| crystal | symmetry | case | method | remark | result |
|---|---|---|---|---|---|
| amorphous indium-gallium oxide (1:1 In:Ga) | - | O atom (bonded to 2 In and 2 Ga; to 1 In and 2 Ga without the defect; 3.00 Å from the defect) at an O vacancy with one H 2.1 Å away (charge -1; as H on metal; the missing O was bonded to 2 In and 1 Ga; the metals nearest to the vacant site are Ga at 1.6 Å, In at 2.0 Å, In at 2.2 Å, In at 3.7 Å and Ga at 3.7 Å) | HSE06 on r²SCAN geometries | such values missed their lab check; a learned potential made the glass; it may ionize in a larger cell; metals trap two of the electrons, and in HSE06 such forms are almost never as stable as charge +1 | quadrupole coupling C_Q of ¹⁷O 3.65 MHz |
| galena (PbS) | Fm-3m, cubic | Pd interstitial, optimal growth conditions for doping, Pd at -0.25 eV on a chemical-potential scale where the pure element is 0 | r²SCAN+rVV10 with HSE06 band edges | a lower state may be missing; the defect may not keep this charge in a larger cell; not checked against measurements | formation energy with Fermi level at valence band top (charge +2) 1.63 eV |
| hydroxylated monoclinic HfO2(-111), with 2.3 terminal OH and 2.3 bridging OH per nm² | - | reaction O-SiH3* + H2O → O-SiH2(OH)* + H2 (co-reactant's ligand exchange; following O-H* + SiH3(NiPr2) → O-SiH3* + HNiPr2; the grafted Si is bonded to two O of the surface), 1.31 nm² cell | HSE06-D3(BJ)//r²SCAN+rVV10 | - | theoretical gap of the thin slab with its surface states (before the step) 5.31 eV; highest occupied level of the slab (before the step, relative to vacuum) -7.33 eV; lowest unoccupied level of the slab (before the step, relative to vacuum) -2.02 eV; theoretical gap of the thin slab with its surface states (after the step, with any gaseous product gone) 5.50 eV; highest occupied level of the slab (after the step, with any gaseous product gone, relative to vacuum) -7.29 eV; lowest unoccupied level of the slab (after the step, with any gaseous product gone, relative to vacuum) -1.79 eV |
| 4H-SiC | - | complex of Al on the Si site and Mg on the Si site, most favourable atomic arrangement for each defect charge | HSE | the spin is unsure; not checked against measurements | lowest principal value of the elastic dipole (positive if it expands the crystal) (charge -1, Fermi level at the valence band top) 13.0 eV; middle principal value of the elastic dipole (positive if it expands the crystal) (charge -1, Fermi level at the valence band top) 16.7 eV; highest principal value of the elastic dipole (positive if it expands the crystal) (charge -1, Fermi level at the valence band top) 19.4 eV |
| diamond cubic Si | Fd-3m, cubic | Mn on a lattice site, charge state +1, 2 unpaired electrons, free-carrier scattering neglected, defect concentration 1 × 10²⁰ cm⁻³ | r²SCAN + T-matrix and Boltzmann transport | this method missed its lab check on dopants that give free carriers; leaves out scattering by the defect's spin or reorientation | mean phonon-defect scattering rate from the mass change alone (1 THz) 0.025 ns⁻¹; mean phonon-defect scattering rate from the mass change alone (1.5 THz) 0.15 ns⁻¹; mean phonon-defect scattering rate from the mass change alone (2 THz) 0.57 ns⁻¹; mean phonon-defect scattering rate from the mass change alone (3 THz) 7.3 ns⁻¹; mean phonon-defect scattering rate from the mass change alone (4 THz) 40 ns⁻¹; mean phonon-defect scattering rate from the mass change alone (6 THz) 23 ns⁻¹ |
| ZnTe (F-43m) at a substitutional Sb doping level of 5.6×10²⁰ cm⁻³ (Te-site dopant fraction x = 3.12%) | - | neutral dopants in a periodic supercell, lattice constants fixed at the undoped r2SCAN+rVV10 values, without SOC | TASK on r²SCAN geometries | not checked against measurements | Fermi level below the valence band edge (undoped host with as many holes in jellium) 0.164 eV |
| O out-diffusion at the Si-terminated tetragonal MoSi2(112) surface | - | oxygen overlayer of 9.7 atoms/nm² (8 per cell), most loosely bound atom migrating from its most stable interstitial site in the top 2.15 Å to its most stable adsorption site, others left adsorbed | rev-vdW-DF2 | not checked against measurements; the layer reconstructs the surface, and other reconstructions may be lower; a whole plane shifted sideways, so it may depend on the slab's size; metastable, as a structure with a displaced host atom lies over 1 eV lower | overall barrier (without zero-point energy) 0.38 eV; zero-point correction to the barrier -0.02 eV; rate prefactor (300 °C) 7.2e+12 s⁻¹ |
| w-AlN | - | Ag on the Al site, charge state +1, 3 unpaired electrons, free-carrier scattering neglected, defect concentration 1 × 10²⁰ cm⁻³, directionally averaged | PBEsol (partly with r²SCAN force constants) + T-matrix and Boltzmann transport | the same calculation in r2SCAN missed its lab check on dopants that give free carriers; the defect's scattering is probably a little low; leaves out scattering by the defect's spin or reorientation; from a small supercell, whose images affect the defect strongly | lattice thermal conductivity at 300 K (free paths limited by boundaries to 20 nm) 27.0 W/(m K); lattice thermal conductivity at 300 K (free paths limited by boundaries to 100 nm) 53.4 W/(m K); lattice thermal conductivity at 300 K (free paths limited by boundaries to 1000 nm) 79.7 W/(m K) |
| V_O with 2 added H near the a-HfO2/a-InGa3Zn2O8 interface | - | depth in a-InGa3Zn2O8 = 0.7 Å, relative to interface 1 | r²SCAN | one site in one model; the passivant doesn't stay bonded at the defect; this method missed its lab check | O-H bond length (charge state +4) 0.991 Å; harmonic O-H stretch wavenumber (charge state +4) 3193 cm-1; anharmonic O-H stretch wavenumber (charge state +4) 2832 cm-1; harmonic O-D stretch wavenumber (charge state +4) 2325 cm-1; anharmonic O-D stretch wavenumber (charge state +4) 2137 cm-1 |
| In/β-Si3N4(0001) (single adatom, clean surface) | - | - | transition-state theory on rev-vdW-DF2 | the same calculation in r2SCAN+rVV10 missed its lab check on barriers; the search for paths was incomplete; the adatom is metastable, as it's lower once it enters or rearranges the surface; the surface is metastable, as it has a lower form; the prefactor is assumed, and may be tenfold off | rate per path of hopping in the easiest direction (25 °C) 320000 s⁻¹; rate per path of hopping in the easiest direction (100 °C) 1.2e+07 s⁻¹; rate per path of hopping in the easiest direction (250 °C) 7.7e+08 s⁻¹; rate per path of hopping in the easiest direction (400 °C) 8.3e+09 s⁻¹ |
| Al/Rh-terminated RhAl(110) with one Rh atom 0.2 Å below the surface replaced by H | - | H off-centre in the vacancy, vacancy formation energy included | RPBE on rescaled rev-vdW-DF2 geometries | the same calculation in rev-vdW-DF2 missed its lab check on pure metals | substitution energy (H taken from gaseous ½ H2, Rh returned to solid Rh) 1.43 eV; segregation energy (from the like site 4.3 Å deep, negative if this site is favored) -1.34 eV |
| amorphous indium-zinc oxide (1:5 In:Zn) | - | O atom (bonded to 2 In and 1 Zn; 3.28 Å from the defect) at interstitial H (charge -1; as H on metal; nearest metals Zn at 1.7 Å, Zn at 1.7 Å, Zn at 2.9 Å, Zn at 3.1 Å and Zn at 3.2 Å) | r²SCAN | not checked against measurements; a learned potential made the glass; usually not the lowest form at this charge; without the cell's charged background, about 0.2 eV higher per unit of positive charge; with the core hole its sign may differ | initial-state O 1s binding-energy shift (relative to its element's mean in the defect-free film) -0.43 eV; initial-state O 1s binding-energy shift (relative to the same atom without the defect) -0.14 eV |
| Ti_n cluster (n = 3) on a clean wurtzite ZnO(10-10) slab | - | lowest-energy configuration found, surface reaction allowed | GGA-PBEsol | the same calculation in r2SCAN+rVV10 missed its lab check; may include a change of the surface itself; an atom lies within the surface; it reacts with the surface, and a lower structure may well be missing | binding energy per atom against isolated adatoms (positive if bound) -0.33 eV; energy per atom relative to the bulk metal -2.43 eV |
| HfZrO4 | Pc, monoclinic | complex of Mg on the Hf site and Sr on the Hf site, ferroelectric orthorhombic phase with alternating (001) planes of Hf and Zr, q = 0 | r²SCAN | - | Bader charge of O (one atom 3.2 Å from the defect's centre) -1.33 e; Bader charge of O (one atom 3.3 Å from the defect's centre) -1.36 e; Bader charge of O (one atom 3.7 Å from the defect's centre) -1.38 e; Bader charge of O (mean over 2 atoms 3.8 Å from the defect's centre, the lower in value of 2 sorts there) -1.35 e; Bader charge of O (one atom 3.8 Å from the defect's centre, the higher in value of 2 sorts there) -0.76 e; Bader charge of O (one atom 4.1 Å from the defect's centre) -1.32 e |
| Nb_3 cluster on monolayer MoTe2 | - | most favorable adsorption geometry found, cluster unreacted with the surface | rev-vdW-DF2 | the same calculation in r2SCAN+rVV10 missed its lab check; rests on an intact structure that is metastable against reacting with the surface; the program warned about an electronic state | binding energy per atom against isolated adatoms (positive if bound) 1.87 eV; energy to detach one atom as an isolated adatom 3.28 eV |
| WCl_ad → W_ad + Cl_ad on WSi2(112) (tetragonal, Si termination, preadsorbed I at 4.8 nm⁻²) | - | slab cell with a surface area of 1.24 nm² | r²SCAN+rVV10//rev-vdW-DF2 | the same calculation in rev-vdW-DF2 missed its lab check on clean surfaces' barriers; the saddle has no imaginary mode on a rigid slab; the surface itself rearranges; the layer rearranges into a higher form than its reference, and a lower one may exist | activation barrier from the adsorbed reactant 0.31 eV; energy of the transition state less that on the clean surface, both relative to the gas -0.45 eV |
| GaP (F-43m) with Mg on 3.12% of the Ga sites (7.7×10²⁰ cm⁻³) | - | periodic array of neutral dopants, at the undoped r2SCAN lattice, no spin-orbit coupling | HSE06 on r²SCAN geometries | not checked against measurements | band velocity relative to the undoped band's (corrected for the array's band folding, at the Fermi surface) 0.96; spectral weight kept by the unfolded band (at the Fermi surface) 93 %; share of the band on Mg (at the Fermi surface) 0.7 %; share of the band on the replaced atom before doping (at the Fermi surface) 0.8 % |
| AlH(CH3)2 on Al-terminated Al3Ta(110) with 8.6 preadsorbed CH3O per nm² | - | slab cell with a surface area of 1.4 nm² | r²SCAN+rVV10//rev-vdW-DF2 | the layer has a lower arrangement that the search missed; a rough estimate, and no saddle; the path's top lies elsewhere | energy to press the molecule through the layer, relative to the gas 0.83 eV |
| a-InGaZnO4 (cooling rate 3 K/ps) | - | Ga atom (bonded to 4 O at 1.81 to 1.93 Å), undefected host, quenched structure no. 6 | LAK on r²SCAN geometries | such values missed their lab check; a learned potential made the glass | quadrupole coupling C_Q of ⁷¹Ga -22.7 MHz |
| Al diffusion along the Σ13 (31-40)[0001] symmetric tilt grain boundary in hcp Ru | - | - | GGA-PBEsol | the same calculation in r2SCAN missed its lab check | activation energy including any defect formation (along [0001]) 2.95 eV; activation energy including any defect formation (along [5-720]) 3.01 eV; activation energy in the easiest direction minus the bulk's -2.08 eV; activation energy in the easiest direction minus the bulk's, plus the segregation energy -2.88 eV |
| aqueous cleavage of the Si-C bond of Si(OH)2-CH2 in the ring Si(OH)2CH2(SiH2CH2)2 (a cluster model of SiC or SiCO) by HF | - | 3 extra explicit water molecules, etchant 1 M, non-lowest alternative pathway, dissociative route | ωB97M-V/C-PCM//B3LYP-D4 | this method missed its lab check | Gibbs energy barrier at 25 °C (largest rise from the reactants or any minimum reached first) 187.6 kJ/mol |
| F at an interstitial site in amorphous In-Ga-Zn oxide (In:Ga:Zn = 1:1:4 at. ratio) | - | average over sites | r²SCAN + transition-state theory | a learned potential made the glass; not checked against measurements; a lower hop is often missed; one hop doesn't show how mobile it is | log10 of the lowest-barrier hop's rate per second (charge -1, F moves to another place, at 100 °C) 2.0; log10 of the lowest-barrier hop's rate per second (charge -1, F moves to another place, at 250 °C) 5.0; log10 of the lowest-barrier hop's rate per second (charge -1, F moves to another place, at 400 °C) 6.7 |
| oxidation of the Ga–P bond in the GaP cluster model Ga(OH)2(H2O)-PH2 by H2O2 in aqueous solution | - | etchant conc. 1 M, multistep oxidation, 0 extra explicit H2O | ωB97M-V/C-PCM//B3LYP-D4 | this method missed its lab check; includes the metal's uptake of water; the metal may hold too few waters | Gibbs energy of the reactant complex relative to the separated reactants (25 °C) 3.3 kJ/mol; Gibbs energy of the first transition state relative to the separated reactants (Ga-O forms, Ga-O breaks and H transfer, 25 °C) 60.3 kJ/mol; Gibbs energy of the first intermediate relative to the separated reactants (with the bond whole and a new group other than water on the metal, 25 °C) 7.0 kJ/mol; Gibbs energy of the second transition state relative to the separated reactants (3 H transfers, 25 °C) 93.2 kJ/mol; Gibbs energy of the second intermediate relative to the separated reactants (with the bond whole and a new group other than water on the metal, 25 °C) 21.5 kJ/mol; Gibbs energy of the product complex relative to the separated reactants (25 °C) -352.9 kJ/mol |
| AlAs (F-43m) with Cd on 6.25% of the Al sites (1.4×10²¹ cm⁻³) | - | periodic array of neutral dopants, at the undoped r2SCAN lattice, no spin-orbit coupling | LAK on r²SCAN geometries | not checked against measurements | Fermi level below the valence band edge 0.179 eV; Fermi level below the conduction band edge 2.217 eV |